Simulation summary

surface reaction CH2CNC_ads → CHCNC_ads + H_ads on single-crystal Ru(10-15) by rev-vdW-DF2 (remark: this method missed its lab check) -> forward activation barrier from the adsorbed reactant 0.88 eV
ring opening of cyclic C6* to a C6* chain on the Mo(110) surface, chain-C6: a chain of bare carbon atoms, ring-C6: a ring of bare carbon atoms by rev-vdW-DF2 (remark: this method missed its lab check; the saddle has no imaginary mode on a rigid slab; the barrier may be too low, as DFT didn't follow the whole path) -> forward activation barrier from the adsorbed reactant 0.75 eV
surface reaction CH3NCH_ads → CH3NC_ads + H_ads on single-crystal Rh(111) by rev-vdW-DF2 (remark: this method missed its lab check) -> forward activation barrier from the adsorbed reactant 0.77 eV
SiHI2(ads) → SiI2(ads) + H(ads) on Si-terminated C54-phase TiSi2(111) by RPBE//rev-vdW-DF2 -> forward activation barrier from the adsorbed reactant 0.26 eV